DFT results

orthorhombic In$_3$Ga$_3$P$_4$As$_2$ (space group Pmm2), neutral vacancy on the In sublattice (next to 2 As and 2 P), 24-atom cell, from the pure elements
functional: DFT (PBEsol)
defect formation enthalpy ΔH$_f$: 2.24 eV

tetragonal Ba$_2$IrO$_4$ (space group I4/mmm), neutral vacancy on the O sublattice (next to 1 Ir), 35-atom cell, from the pure elements
functional: MACE-MPA-0 (machine-learned potential)
defect formation enthalpy ΔH$_f$: 3.91 eV

cubic LiNbIrAl (space group F-43m), neutral vacancy on the Li sublattice, 32-atom cell, from the pure elements
functional: HSE06 hybrid DFT
remark: doubtful: it includes the strain energy of another functional's geometry
defect formation enthalpy ΔH$_f$: 1.29 eV

Ce2Fe12Co5 (space group R-3m), neutral Co vacancy (13-fold site), 38-atom cell, from the pure elements
functional: DFT (PBEsol)
remark: doubtful
defect formation enthalpy ΔH$_f$: 2.26 eV

In5AlAs4Sb2 (space group P1), neutral Al-on-As antisite (site 2 of 4), 24-atom cell, from the pure elements
functional: r2SCAN meta-GGA
defect formation enthalpy ΔH$_f$: 2.45 eV

trigonal In$_4$Ga$_2$AsSb$_5$ (space group P3m1), neutral vacancy on the In sublattice (site 3 of 4), 36-atom cell, from the pure elements
functional: r2SCAN meta-GGA
remark: doubtful
defect formation enthalpy ΔH$_f$: 2.12 eV

Mg2Cd2S3Se (space group Cmmm), neutral Se vacancy, 32-atom cell, from the pure elements
functional: HSE06 hybrid DFT
remark: doubtful: it includes the strain energy of another functional's geometry
defect formation enthalpy ΔH$_f$: 2.84 eV

Y4Au3Zn (space group P4/mmm), neutral Zn vacancy, 32-atom cell, from the pure elements
functional: DFT-LDA
remark: doubtful: it includes the strain energy of another functional's geometry
defect formation enthalpy ΔH$_f$: 1.39 eV

Nb3Ru (space group Pm-3n), neutral C interstitial, 32-atom cell, Ru-rich
functional: HSE06 hybrid DFT
remark: doubtful: it includes the strain energy of another functional's geometry
defect formation enthalpy ΔH$_f$: 0.86 eV

monoclinic Sr$_2$AlBiO$_6$ (space group P2$_1$/c), neutral vacancy on the Bi sublattice, 40-atom cell, from the pure elements
functional: HSE06 hybrid DFT
remark: doubtful: two programs disagree under PBEsol
defect formation enthalpy ΔH$_f$: 9.34 eV

hexagonal Au$_2$InGa$_2$ (space group P6$_3$/mmc), neutral vacancy on the In sublattice, 30-atom cell, from the pure elements
functional: DFT (PBEsol)
defect formation enthalpy ΔH$_f$: 1.76 eV

triclinic Pd$_{13}$Ni$_2$ (space group P-1), neutral vacancy on the Pd sublattice (site 4 of 7), 30-atom cell, Ni-rich
functional: vdW-DF
remark: doubtful: it includes the strain energy of another functional's geometry
defect formation enthalpy ΔH$_f$: 0.74 eV

monoclinic Na$_2$HOBr (space group P2$_1$/m), neutral vacancy on the Na sublattice (4-fold site), 30-atom cell, from the pure elements
functional: r²SCAN+D4
remark: doubtful: it includes the strain energy of another functional's geometry
defect formation enthalpy ΔH$_f$: 4.40 eV

tetragonal Ti$_3$Ru$_8$Al$_5$ (space group I4mm), neutral vacancy on the Ru sublattice (site 4 of 4), 32-atom cell, from the pure elements
functional: HSE06 hybrid DFT
remark: doubtful: it includes the strain energy of another functional's geometry
defect formation enthalpy ΔH$_f$: 2.16 eV

orthorhombic VNbO$_4$ (space group Pmma), neutral H in an interstitial position, 24-atom cell, from the pure elements
functional: DFT (PBEsol)
defect formation enthalpy ΔH$_f$: 1.02 eV

cubic Fr$_2$NaTlCl$_6$ (space group Fm-3m), neutral Tl-on-Na antisite, 40-atom cell, from the pure elements
functional: DFT (PBEsol)
defect formation enthalpy ΔH$_f$: 1.77 eV